{"compound": "rock-salt InN", "system": "+0.8% isotropic strain within the (001) plane", "method": "PW91", "ΔE vs. the undeformed cell [meV per atom]": 1.301, "mean in-plane normal stress in the tension-positive convention [GPa]": 1.965}
{"compound": "AlOCl", "space_group": "Pmmn", "system": "-2% uniaxial deformation along [100]", "method": "PBE+D3(BJ)", "ΔE vs. the undeformed cell [meV per atom]": 3.719, "applied uniaxial stress (σ > 0 for tension) [GPa]": -3.924}
{"compound": "In2GaAlN4", "space_group": "Pc", "system": "+1.6% biaxial strain in the (001) plane, other dimensions held", "method": "GFN1-xTB (tight binding)", "ΔE vs. the undeformed cell [meV per atom]": 4.739, "mean in-plane normal stress in the tension-positive convention [GPa]": 3.109}
{"compound": "NbWAl10", "space_group": "P312", "system": "+1.5% isotropic strain within the (0001) plane", "method": "MACE-MPA-0 (machine-learned potential)", "ΔE vs. the undeformed cell [meV per atom]": 5.711, "mean in-plane normal stress in the tension-positive convention [GPa]": 3.799}
{"compound": "In2GaPSb2", "space_group": "Imm2", "system": "+3.6% shear strain between [100] and [001]", "method": "DFT-LDA", "ΔE vs. the undeformed cell [meV per atom]": 4.223, "shear stress σs [GPa]": 1.304}
{"compound": "InGaAl2O6", "space_group": "R3", "system": "-3.6% biaxial strain in the (10-10) plane", "method": "MACE-MPA-0 (machine-learned potential)", "ΔE vs. the undeformed cell [meV per atom]": 30.36, "mean in-plane normal stress in the tension-positive convention [GPa]": -13.91}
{"compound": "ScZrGa2", "space_group": "Pmmm", "system": "+1% biaxial strain in the (001) plane", "method": "MACE-MPA-0 (machine-learned potential)", "ΔE vs. the undeformed cell [meV per atom]": 2.000, "mean in-plane normal stress in the tension-positive convention [GPa]": 1.708}
{"compound": "ordered Ge0.125Si0.875C", "space_group": "P3m1", "system": "[1-100]–[0001] shear strain: +0.75%", "method": "GFN1-xTB (tight binding)", "ΔE vs. the undeformed cell [meV per atom]": 0.225, "shear stress σs [GPa]": 0.832}
{"compound": "ordered In0.25Ga0.5Al0.25Sb", "space_group": "Pmm2", "system": "-2.4% isotropic strain within the (001) plane", "method": "PET-OMAD-S (machine-learned potential)", "ΔE vs. the undeformed cell [meV per atom]": 7.297, "mean in-plane normal stress in the tension-positive convention [GPa]": -1.650}
{"compound": "MoReSe4", "system": "sheet, -1.6% uniaxial strain in its plane, at right angles to a shortest lattice vector", "method": "SevenNet-0 (machine-learned potential)", "ΔE vs. the undeformed cell [meV per atom]": 1.321, "uniaxial stress (tension positive) [N/m]": -0.816}
{"compound": "TiO2", "space_group": "Pnma", "system": "+3% biaxial strain in the (010) plane", "method": "DFT (PBEsol)", "ΔE vs. the undeformed cell [meV per atom]": 18.05, "mean in-plane normal stress in the tension-positive convention [GPa]": 5.891}
{"compound": "Mn3Co3Sn2", "space_group": "P4mm", "system": "+1.5% uniaxial deformation along [100]", "method": "SevenNet-l3i5 (machine-learned potential)", "remark": "not the ground state", "ΔE vs. the undeformed cell [meV per atom]": 0.760, "applied uniaxial stress (σ > 0 for tension) [GPa]": 1.295}